formula	symmetry	system	experiment	method	remark	result
PSeCl	P21/m	-	-	rVV10	-	hole mass (harmonic mean over directions) 0.980 m_e
Ge2TiNbO6	R3	-	-	PBEsol	-	density of states within about 0.2 eV of the Fermi level 0.464 states/eV per atom
Cd2CoSn	P63/mmc	-	-	MACE-MPA-0 (machine-learned potential)	-	shear modulus (Hill average) 31.86 GPa; Young's modulus (Hill average) 84.42 GPa; elastic constant C11 130.1 GPa; elastic constant C12 80.08 GPa; elastic constant C13 46.83 GPa; elastic constant C33 121.0 GPa
3R delafossite YCuO2	-	uniaxial strain ∥ [11-20]: +2%, transverse dimensions constant	unstrained YCuO2 (phase not stated): optical gap = 3.5 eV	HISS	-	calculated band gap 4.45 eV
NaScPb2O6	R3	-	-	r2SCAN	without LO-TO splitting	highest zone-center phonon 588 cm-1
dinickel silicide	P-62m	-	-	PBEsol	without LO-TO splitting	highest zone-center phonon 405 cm-1
ZrRh2Li	P4/mmm	-	-	PET-OMat-S (machine-learned potential)	-	lowest optical phonon at the zone centre (negative if imaginary) 113.1 cm⁻¹
Ba3Au2Hg2As4	P-3m1	-	-	r2SCAN	-	volume 27.7 Å³/atom
Ir2AsPO8	Imm2	-	-	vdW-DF-cx	doubtful: the cell isn't fully relaxed	density of states within about 0.4 eV of the Fermi level 0.409 states/eV per atom; spin polarisation near the Fermi level 0.05 %; largest spin moment on one atom 0.337 μB
wurtzite ZnS	P63mc	+0.75% uniaxial strain along [1-100]	unstrained ZnS (wurtzite 2H, P63mc): density = 4.09 g/cm³ (X-ray density); unstrained ZnS (wurtzite, P63mc): a = 3.82, c = 6.25 Å	r2SCAN	-	lattice constant a 3.824 Å; lattice constant c 6.233 Å; density 4.121 g/cm³; mean distance to the nearest neighbour 2.335 Å; shortest distance from Zn to its first shell of neighbours 2.335 Å; longest distance from Zn to its first shell of neighbours 2.338 Å
ZrV3	Fm-3m	-	-	OFR2	-	volume 15.2 Å³/atom
ScZrIn	I4mm	-	-	r2SCAN	-	resistivity times mean free path, ρλ (in the basal plane) 12.69 10⁻¹⁶ Ω m²; resistivity times mean free path, ρλ (along c) 40.06 10⁻¹⁶ Ω m²
K3Ag3Sb2	R-3m	-	-	PET-MAD-S 1.6 (machine-learned potential)	-	formation energy -0.42 eV/atom
HfV2N	P4/nmm	-	-	PBEsol	-	density of states within about 0.2 eV of the Fermi level 0.797 states/eV per atom; shear modulus (Hill average) 72.94 GPa; Young's modulus (Hill average) 197.7 GPa; elastic constant C11 374.2 GPa; elastic constant C12 194.9 GPa; elastic constant C13 134.1 GPa
MgRh5	R32	biaxially strained by -2.4% in the (0001) plane	-	HSE06	-	calculated band gap 0.00 eV
SnSi6C7	I-4m2	-	-	MGGAC	-	electron effective mass 0.30 m_e
BeAg2GeTe3Se	P1	+1.5% biaxial strain in the (001) plane	-	HSE06	-	longest distance from Ag to its first shell of neighbours 2.849 Å; strain normal to the (001) plane -1.980 %
Bi3InS6	R3m	+3% biaxial strain in the (0001) plane	-	DD-RSH-CAM+SOC	-	calculated smallest direct gap 0.719 eV
Ti2AlN	P63/mmc	biaxially strained by -0.5% in the (0001) plane	-	PBEsol	-	lowest optical phonon at the zone centre (negative if imaginary) 106.0 cm⁻¹
AlPSeS2	C2/m	-	-	PET-OMAD-S+D3(BJ) (machine-learned potential)	-	formation energy -0.49 eV/atom
CsZnAlF6	P312	-	-	DSH	-	calculated band gap 12.27 eV
BeZn3S4	P-43m	-	-	ωB97X	-	calculated smallest direct gap 8.704 eV
ordered MgIn0.5Ga0.5	P4/mmm	-	-	SG4	-	formation energy -0.14 eV/atom
ZnGePAs	R3m	under an applied pressure of 2 GPa	-	r2SCAN+SOC	-	volume 20.8 Å³/atom